Computed values

Formula & Symmetry & Method & net magnetization [μ_B/atom] \\
\hline
monoclinic Ca2InN4P & P21 & DFT (r2SCAN) & 0.0 \\